{"formula": "CSb7", "sg": "No. 10", "xc": "r2SCAN+rVV10", "mass per unit volume [g/cm^3]": 6.24, "signed distance to the hull of all other phases (positive above) [meV/atom]": 20, "cohesive energy Ec [eV/atom]": 3.39, "DOS(EF) [per eV per atom]": 0.06}
{"formula": "Mg2FeGaMo2O8", "sg": "No. 44", "xc": "r2SCAN+U", "net spin moment [Bohr magnetons per atom]": 0.00}